Within r2SCAN meta-GGA, a defect pair of a Ga-on-As antisite and a Mg-for-Ga substitution in cubic gallium monoarsenide (charge state +3) (remark: such values missed their lab check, which had only other elements; one k-point can split like atoms by about 0.3 eV) is found to have a Ga 2p XPS binding energy shift from the pristine host (initial-state approximation, one atom 2.5 Å away from the defect center) of 0.95 eV, a ΔEB(Ga 2p) relative to the perfect crystal (initial state, mean of 2 atoms 2.6 Å from the defect centre) of 0.96 eV, a Ga 2p XPS binding energy shift from the pristine host (initial-state approximation, one atom 3.8 Å away from the defect center) of 1.22 eV and a ΔEB(Ga 2p) relative to the perfect crystal (initial state, mean of 3 atoms 4.0 Å from the defect centre) of 0.74 eV. Within r2SCAN meta-GGA, B on Ga's site next to Li on Ga's site in wurtzite GaN [P63mc] (charge -2) (remark: such values missed their lab check, which had only other elements) is found to have a Ga 2p BE(defective) − BE(pristine), initial state only, 2-atom mean for the lower-valued of 2 kinds of site at 2.6 Å from the defect centre of -0.89 eV, a Ga 2p BE(defective) − BE(pristine), initial state only, 2-atom mean for the higher-valued of 2 kinds of site at 2.6 Å from the defect centre of -0.80 eV, a Ga 2p BE(defective) − BE(pristine), initial state only, 2-atom mean for the lower-valued of 2 kinds of site at 3.5 Å from the defect centre of -0.95 eV, an initial-state chemical shift of the gallium 2p binding energy, referenced to the perfect lattice, for the atom with the higher value of 2 distinct kinds lying 3.5 Å from the centre of the defect of -0.55 eV, a ΔEB(Ga 2p) relative to the perfect crystal (initial state, mean of 2 atoms 4.1 Å from the defect centre) of -0.48 eV and a ΔEB(Ga 2p) relative to the perfect crystal (initial state, mean of 2 atoms 4.2 Å from the defect centre) of -0.93 eV. O on P's site next to interstitial H in zinc-blende GaP [F-43m] (charge 0) was studied in r2SCAN meta-GGA (remark: such values missed their lab check, which had only other elements; one k-point can split like atoms by about 0.3 eV), where its Ga 2p XPS binding energy shift from the pristine host (initial-state approximation, one atom 6.0 Å away from the defect center) equals -0.16 eV.